alpha-PbO2-type GeO2 (Pbcn)
functional: HLE16
median optical excitation energy: 10.76 eV

Be8S7O (Imm2, no. 44)
functional: DFT-HSE06
median optical excitation energy: 8.888 eV
energy of mixing ΔE_mix (reference states: BeO and BeS, both in space group P42/mnm): 107.8 meV atom⁻¹

Al6N5P (R3, no. 146)
functional: DFT-PBEsol
median optical excitation energy: 6.906 eV

LaYSc2O8 (Cm, no. 8)
functional: DFT-HSE06
median optical excitation energy: 10.20 eV

LaBiO2I2 (P4mm, no. 99)
functional: sX-LDA
median optical excitation energy: 5.984 eV

Zn4S3Se (Cm)
functional: N12
median optical excitation energy: 6.261 eV

Mg4Te3SO16 (P-43m)
functional: DFT-r2SCAN
median optical excitation energy: 10.31 eV

Cd2TaNbO7 (Cm)
functional: DD-r2SCANH
median optical excitation energy: 10.51 eV

In5P3S3 (Pmm2, no. 25)
functional: DFT-HSE06
median optical excitation energy: 5.654 eV

YScTa2O8 (P2)
functional: DFT-HSE06
median optical excitation energy: 10.29 eV
energy of mixing ΔE_mix (reference states: YTaO4 and ScTaO4, both in space group P2/c): 16.88 meV atom⁻¹

HfZrSi2C4 (P3m1, no. 156)
functional: SCAN+rVV10
median optical excitation energy: 4.080 eV

InCuSnS3 (Ama2, no. 40)
functional: DFT-r2SCAN
median optical excitation energy: 3.722 eV

LiAlSnSe4 (Imma, no. 74)
functional: OFR2
median optical excitation energy: 4.812 eV

NaTePO5 (P-1, no. 2)
functional: DFT-PBEsol
median optical excitation energy: 7.974 eV

SrCaZr2O6 (Pmn2_1, no. 31)
functional: rSCAN
median optical excitation energy: 8.820 eV

Zr2TiPd3GeSi2 (Imm2, no. 44)
functional: DFT-HSE06
median optical excitation energy: 3.221 eV